compound  space group  system  method  remark  result
wurtzite zinc monoxide  P6_3mc, no. 186  zinc-site gallium complexed with a vacancy on the oxygen sublattice, net magnetization 1 μB (q = +2), 0 μB (q = +1)  r²SCAN  one charge is never the lowest (negative U); the pair isn't bound at some charges; one charge would lose its carrier to a band; from an extrapolated curve; such values missed their lab check  structural relaxation energy of the q = +2 state from the atomic positions of the q = +1 state 0.83 eV; Huang–Rhys S of the final charge state +2 after a vertical transition at the geometry of charge state +1 54
ordered AlSb0.5As0.5  P-4m2, no. 115  palladium at an interstitial site, alloy with an ordered atomic arrangement  r2SCAN+rVV10 with HSE06 band edges  a lower state may be missing; unreliable, as a larger cell changes the relaxation energy greatly  dFC (electron capture, initial charge state +1) 0.24 eV; mean phonon energy of the q → q − 1 electron-capture transition with q = +1 21 meV
diamond cubic elemental silicon  Fd-3m, no. 227  carbon at a substitutional site complexed with antimony at a substitutional site, net magnetization 0 μB (q = +1), 1 μB (q = 0)  DD-r2SCAN  the pair isn't bound at some charges; from an extrapolated curve; such values missed their lab check  structural relaxation energy of the q = 0 state from the atomic positions of the q = +1 state 0.22 eV; Huang–Rhys S of the final charge state 0 after a vertical transition at the geometry of charge state +1 11
zinc-blende gallium monoarsenide  -  gallium-site phosphorus  r2SCAN with HSE06 band edges  unreliable, as a larger cell changes the relaxation energy greatly  dFC (electron capture, initial charge state +2) 0.23 eV
cubic diamond (carbon)  -  vanadium at a substitutional site, net magnetization 1 μB (q = 0), 2 μB (q = -1)  HISS  such values missed their lab check  structural relaxation energy of the q = 0 state from the atomic positions of the q = -1 state 0.06 eV; Huang–Rhys S of the final charge state 0 after a vertical transition at the geometry of charge state -1 0.64; effective mode energy in charge state 0, one-dimensional 0/-1 configuration coordinate 93 meV; structural relaxation energy of the q = -1 state from the atomic positions of the q = 0 state 0.06 eV; Huang–Rhys S of the final charge state -1 after a vertical transition at the geometry of charge state 0 0.65; effective mode energy in charge state -1, one-dimensional 0/-1 configuration coordinate 95 meV
c-boron nitride  -  boron-site manganese, M_tot = 1 μ_B at q = +1, M_tot = 2 μ_B at q = 0, metastable state at q = 0  HISS  a lower electronic state was found; such values missed their lab check  structural relaxation energy of the q = +1 state from the atomic positions of the q = 0 state 0.68 eV; Huang–Rhys S of the final charge state +1 after a vertical transition at the geometry of charge state 0 9.3; effective mode energy in charge state +1, one-dimensional +1/0 configuration coordinate 64 meV; structural relaxation energy of the q = 0 state from the atomic positions of the q = +1 state 0.68 eV; Huang–Rhys S of the final charge state 0 after a vertical transition at the geometry of charge state +1 9.0; effective mode energy in charge state 0, one-dimensional +1/0 configuration coordinate 66 meV
sinoite (disilicon dinitride oxide)  -  silicon-site vanadium, net magnetization 1 μB (q = 0), 2 μB (q = -1)  HSE  such values missed their lab check  structural relaxation energy of the q = 0 state from the atomic positions of the q = -1 state 0.94 eV; Huang–Rhys S of the final charge state 0 after a vertical transition at the geometry of charge state -1 15; effective mode energy in charge state 0, one-dimensional 0/-1 configuration coordinate 53 meV; structural relaxation energy of the q = -1 state from the atomic positions of the q = 0 state 0.94 eV; Huang–Rhys S of the final charge state -1 after a vertical transition at the geometry of charge state 0 16; effective mode energy in charge state -1, one-dimensional 0/-1 configuration coordinate 51 meV
ordered Hf0.5Zr0.5O2  Pc, no. 7  vacancy on the oxygen sublattice complexed with hydrogen at an interstitial site, on the O sublattice with 2 Hf and 2 Zr neighbours, average bond length 2.19 Å, total magnetization 0 μB for q = -1 and 1 μB for q = -2, in a metastable structure at q = -2  HSE  from an extrapolated curve; such values missed their lab check  structural relaxation energy of the q = -2 state from the atomic positions of the q = -1 state 0.67 eV; Huang–Rhys S of the final charge state -2 after a vertical transition at the geometry of charge state -1 19
bixbyite diindium trioxide  -  oxygen-site selenium, net magnetization 0 μB (q = +6), 1 μB (q = +5)  DD-r2SCAN  it has rearranged away from the named sites; one charge is never the lowest (negative U); an unsure charge correction; such values missed their lab check  structural relaxation energy of the q = +6 state from the atomic positions of the q = +5 state 2.61 eV
beta-trisilicon tetranitride  -  silicon-site germanium complexed with hydrogen at an interstitial site, net magnetization 1 μB (q = 0), 0 μB (q = -1)  DD-r2SCAN  it has rearranged away from the named sites; one charge is never the lowest (negative U); such values missed their lab check  structural relaxation energy of the q = 0 state from the atomic positions of the q = -1 state 1.09 eV; Huang–Rhys S of the final charge state 0 after a vertical transition at the geometry of charge state -1 27; effective mode energy in charge state 0, one-dimensional 0/-1 configuration coordinate 35 meV; structural relaxation energy of the q = -1 state from the atomic positions of the q = 0 state 1.22 eV; Huang–Rhys S of the final charge state -1 after a vertical transition at the geometry of charge state 0 30; effective mode energy in charge state -1, one-dimensional 0/-1 configuration coordinate 35 meV
α-quartz silicon(IV) oxide  -  boron at an interstitial site, net magnetization 0 μB (q = +3), 1 μB (q = +2)  HSE  one charge is never the lowest (negative U); an unsure charge correction; from an extrapolated curve; such values missed their lab check  structural relaxation energy of the q = +2 state from the atomic positions of the q = +3 state 3.23 eV
diamond-cubic germanium  Fd-3m, no. 227  nitrogen at a substitutional site complexed with tin at a substitutional site, net magnetization 1 μB (q = 0), 0 μB (q = -1)  HSE  such values missed their lab check  structural relaxation energy of the q = -1 state from the atomic positions of the q = 0 state 0.15 eV
InGaZnO4 (indium gallium zinc oxide)  P2/m, no. 10  zinc-site aluminum complexed with a vacancy on the indium sublattice, ordered cation arrangement, at the In site with 6 O nearest neighbours, mean distance 2.19 Å, net magnetization 1 μB in charge state -1 and 0 μB in charge state -2  DD-r2SCAN  such values missed their lab check  structural relaxation energy of the q = -1 state from the atomic positions of the q = -2 state 1.18 eV; Huang–Rhys S of the final charge state -1 after a vertical transition at the geometry of charge state -2 37; effective mode energy in charge state -1, one-dimensional -1/-2 configuration coordinate 28 meV; structural relaxation energy of the q = -2 state from the atomic positions of the q = -1 state 1.30 eV; Huang–Rhys S of the final charge state -2 after a vertical transition at the geometry of charge state -1 35; effective mode energy in charge state -2, one-dimensional -1/-2 configuration coordinate 33 meV
zinc-blende ZnS  F-43m  N on S's site, net spin 1 μB at charge 0 and 0 μB at charge -1  DD-r2SCAN  from an extrapolated curve; such values missed their lab check  structural relaxation energy of the q = 0 state from the atomic positions of the q = -1 state 0.60 eV
wurtzite aluminium nitride  P6_3mc, no. 186  oxygen at an interstitial site, net magnetization 1 μB (q = +1), 0 μB (q = 0)  DD-r2SCAN  the same atoms are lower as another defect; such values missed their lab check  structural relaxation energy of the q = +1 state from the atomic positions of the q = 0 state 1.55 eV; Huang–Rhys S of the final charge state +1 after a vertical transition at the geometry of charge state 0 34; effective mode energy in charge state +1, one-dimensional +1/0 configuration coordinate 42 meV; structural relaxation energy of the q = 0 state from the atomic positions of the q = +1 state 1.39 eV; Huang–Rhys S of the final charge state 0 after a vertical transition at the geometry of charge state +1 24; effective mode energy in charge state 0, one-dimensional +1/0 configuration coordinate 53 meV
β-gallium sesquioxide  C2/m, no. 12  oxygen-site phosphorus, O site, CN = 4 (Ga), d_avg = 2.01 Å, M = 0 μB (q = +5), 1 μB (q = +4)  r²SCAN  it has rearranged away from the named sites; the same atoms are lower as another defect; one charge is never the lowest (negative U); an unsure charge correction; such values missed their lab check  structural relaxation energy of the q = +5 state from the atomic positions of the q = +4 state 2.09 eV; Huang–Rhys S of the final charge state +5 after a vertical transition at the geometry of charge state +4 38; effective mode energy in charge state +5, one-dimensional +5/+4 configuration coordinate 52 meV; effective mode energy in charge state +4, one-dimensional +5/+4 configuration coordinate 33 meV
zinc-blende gallium monophosphide  F-43m, no. 216  gallium-site manganese, net magnetization 4 μB (q = 0), 5 μB (q = -1)  DD-r2SCAN  such values missed their lab check  structural relaxation energy of the q = 0 state from the atomic positions of the q = -1 state 0.08 eV; Huang–Rhys S of the final charge state 0 after a vertical transition at the geometry of charge state -1 3.7; effective mode energy in charge state 0, one-dimensional 0/-1 configuration coordinate 18 meV; structural relaxation energy of the q = -1 state from the atomic positions of the q = 0 state 0.10 eV; Huang–Rhys S of the final charge state -1 after a vertical transition at the geometry of charge state 0 4.1; effective mode energy in charge state -1, one-dimensional 0/-1 configuration coordinate 20 meV
α-aluminum(III) oxide  R-3c, no. 167  aluminum-site lanthanum, net magnetization 1 μB (q = +1), 0 μB (q = 0)  HISS  such values missed their lab check  structural relaxation energy of the q = +1 state from the atomic positions of the q = 0 state 1.27 eV; Huang–Rhys S of the final charge state +1 after a vertical transition at the geometry of charge state 0 23; effective mode energy in charge state +1, one-dimensional +1/0 configuration coordinate 46 meV; structural relaxation energy of the q = 0 state from the atomic positions of the q = +1 state 1.94 eV; Huang–Rhys S of the final charge state 0 after a vertical transition at the geometry of charge state +1 32; effective mode energy in charge state 0, one-dimensional +1/0 configuration coordinate 55 meV
rock-salt magnesium monoxide  -  magnesium-site gallium, net magnetization 0 μB (q = +1), 1 μB (q = 0)  HISS  one charge is never the lowest (negative U); from an extrapolated curve; such values missed their lab check  structural relaxation energy of the q = 0 state from the atomic positions of the q = +1 state 1.86 eV; Huang–Rhys S of the final charge state 0 after a vertical transition at the geometry of charge state +1 26
rutile GeO2  P42/mnm  Ag on Ge's site, net spin 0 μB at charge +1 and 1 μB at charge 0, in a metastable form at charge +1  HISS  such values missed their lab check  structural relaxation energy of the q = +1 state from the atomic positions of the q = 0 state 0.96 eV; Huang–Rhys S of the final charge state +1 after a vertical transition at the geometry of charge state 0 13; effective mode energy in charge state +1, one-dimensional +1/0 configuration coordinate 65 meV; structural relaxation energy of the q = 0 state from the atomic positions of the q = +1 state 1.05 eV; Huang–Rhys S of the final charge state 0 after a vertical transition at the geometry of charge state +1 14; effective mode energy in charge state 0, one-dimensional +1/0 configuration coordinate 67 meV
cubic scandium sesquioxide  -  hydrogen at an interstitial site, net magnetization 0 μB (q = +1), 1 μB (q = 0)  HISS  one charge is never the lowest (negative U); from an extrapolated curve; such values missed their lab check  structural relaxation energy of the q = 0 state from the atomic positions of the q = +1 state 4.09 eV
monoclinic HfO2  P21/c  C on O's site next to Si on Hf's site, on the O site with 4 Hf neighbours at a mean 2.20 Å, net spin 0 μB at charge 0 and 1 μB at charge -1  HISS  it has rearranged away from the named sites; one charge is never the lowest (negative U); a lower electronic state was found; such values missed their lab check  structural relaxation energy of the q = 0 state from the atomic positions of the q = -1 state 2.15 eV
monoclinic ZrO2  P21/c  As on O's site, on the O site with 4 Zr neighbours at a mean 2.21 Å, net spin 0 μB at charge +3 and 1 μB at charge +2, in a metastable form at charge +2  HISS  it has rearranged away from the named sites; one charge is never the lowest (negative U); such values missed their lab check  structural relaxation energy of the q = +3 state from the atomic positions of the q = +2 state 1.01 eV; Huang–Rhys S of the final charge state +3 after a vertical transition at the geometry of charge state +2 21; effective mode energy in charge state +3, one-dimensional +3/+2 configuration coordinate 42 meV; effective mode energy in charge state +2, one-dimensional +3/+2 configuration coordinate 39 meV
cubic yttrium sesquioxide  Ia-3, no. 206  vacancy on the yttrium sublattice, Y site, CN = 6 (O), d_avg = 2.28 Å, M = 3 μB (q = +2), 2 μB (q = +1)  HISS  the spin is unsure; such values missed their lab check  structural relaxation energy of the q = +2 state from the atomic positions of the q = +1 state 1.41 eV; Huang–Rhys S of the final charge state +2 after a vertical transition at the geometry of charge state +1 36; effective mode energy in charge state +2, one-dimensional +2/+1 configuration coordinate 34 meV; structural relaxation energy of the q = +1 state from the atomic positions of the q = +2 state 1.44 eV; Huang–Rhys S of the final charge state +1 after a vertical transition at the geometry of charge state +2 35; effective mode energy in charge state +1, one-dimensional +2/+1 configuration coordinate 37 meV